crystal; symmetry; method; shear modulus [GPa]; Young's modulus [GPa]
La3SbO3; Fmmm; DFT (r2SCAN); 28; 73
triclinic Rb3As4OBr4Cl2F7; P1, No. 1; DFT (r2SCAN); 3; 8